Calculated properties

* ordered Sc0.25Ga0.75N (Cm): r2SCAN meta-GGA slope of E_g(T) at T = 300 K -0.52 meV/K, ΔE_g(ZPR) -275 meV, ΔE_g at 300 K relative to the static-lattice gap -366 meV, ΔE_g (0 K → 300 K) -91 meV, average electronic dielectric constant 5.80
* PdSb2O6 (P-31m): r2SCAN and HSE06 strongest IR peak position 521 cm⁻¹, intensity of the strongest IR band 2602 km/mol, total infrared absorption intensity 6050 km/mol, highest LO frequency of the IR-active modes 695 cm⁻¹
* Lu2MnSe4 (Fd-3m), evaluated at temperature T = 300 K: r2SCAN+rVV10 lattice thermal conductivity 4.6 W/mK, isotopically pure lattice thermal conductivity 4.7 W/mK, phonon thermal conductivity for a grain size of 100 nm 2.3 W/mK, thermal diffusivity due to phonons 3.0 mm²/s, isochoric heat capacity per unit volume 1.52 MJ/(m³ K), mode-heat-capacity-weighted average anharmonic linewidth as a percentage of frequency 1.2
* Hg3VS2F6 (C2/m), evaluated at temperature T = 300 K: r2SCAN+U+rVV10 κ-weighted median phonon group velocity for transport along the most conductive direction 1.3 km s⁻¹, median phonon scattering time for heat-carrying modes in the direction of best heat conduction 8.6 ps